According to DFT-r2SCAN, MnNiGa2 (space group I4/mmm) has a volume of 13.1 Å³/atom. According to DFT-PBE, CuFe2S6 (space group #58) has a volume of 14.5 Å³/atom. According to r2SCAN+rVV10, Cu3TeS3I (space group #160) has a formation energy of -0.14 eV/atom. According to DFT-r2SCAN, Ru2NbAl (space group Fm-3m) has a bulk modulus of 248 GPa. According to r2SCAN+U, TlCoF3 (space group Pm-3m) has a largest atomic moment of 2.65 μB, a magnetisation of 0.00 T and a lead of parallel spins over the best other order of -36 meV per magnetic atom. Measurements on Ta2N (hexagonal) find a formation enthalpy of -272.4 kJ/mol (298 K). At the DFT-PBE level, Ta2N (space group #58) shows a formation energy of -0.88 eV/atom. At the DFT-r2SCAN level, Mn4FePt5 (space group #47) shows a largest atomic moment of 4.02 μB, a magnetisation of 0.00 T, a size of the spin polarisation at Fermi level of 0.0 % and a lead of parallel spins over the best other order of -148 meV per magnetic atom. According to DFT-r2SCAN, WFeB (space group #62) has a volume of 10.5 Å³/atom.